Simulation summary

[r2SCAN] interstitial hydrogen in amorphous gallium tin zinc oxide (Ga:Sn:Zn = 1:2:4), -1 charge state, H–Ga and H–Zn bond lengths 1.71 and 1.73 Å, shortest H···O distance 2.47 Å (remark: a learned potential made the glass; this method's wavenumbers just missed their lab check): highest harmonic wavenumber of H = 1384 cm-1, Bader charge of H = -0.45 e
[r2SCAN ΔSCF on r2SCAN+rVV10 geometries] clean Co(0001) surface, Mo atom (in Cl2Mo; bonded to 2 Cl, and to 4 Co of the surface) of the adsorbed product of the step MoCl3* → MoCl2* + Cl* (earlier: MoCl5 dissociates at its bond to Cl, then the fragment gives Cl to the face), surface concentration Γ = 1.19 nm⁻² (remark: not checked against measurements; the product may have lower forms; about the mean of a spin-split line; may include a change of magnetic state; less sure for a transition metal in a compound): core-level Mo 3d5/2 binding-energy shift (relative to Mo bonded to 6 C in gaseous hexacarbonylmolybdenum, after adding the adsorbate-free surface's work function) = -2.05 eV, final-state (screening) part of the Mo 3d5/2 shift (relative to Mo bonded to 6 C in gaseous hexacarbonylmolybdenum, after adding the adsorbate-free surface's work function) = -3.65 eV
[HSE06 on r2SCAN geometries] amorphous indium zinc oxide with an atomic In:Zn ratio of 2:1, O atom (bonded to 2 In and 1 Zn; 3.98 Å from the defect) at an O vacancy with one H 3.1 Å away (charge -1; as H on metal; the missing O was bonded to 3 In; the metals nearest to the vacant site are In at 1.5 Å, In at 2.1 Å, In at 2.4 Å, Zn at 2.4 Å and In at 3.6 Å) (remark: such values missed their lab check; a learned potential made the glass; it may ionize in a larger cell; metals trap two of the electrons, and in HSE06 such forms are almost never as stable as charge +1; includes a lasting rearrangement of the glass): quadrupole coupling C_Q of ¹⁷O = -3.94 MHz
[r2SCAN on r2SCAN+rVV10 geometries] clean Al(111) surface, surface Al atom (bonded to 9 Al, and to O of the adsorbate; level with the adsorbate-free surface's top heavy atom; one of 2 alike) beside reacted H2O2 (split into H2O (on Al) and O (on Al)), surface concentration Γ = 0.91 nm⁻² (remark: other products may be lower): Bader charge of Al (ground state) = 0.65 e, Bader charge of Al (with the core hole, counting its charge) = -0.57 e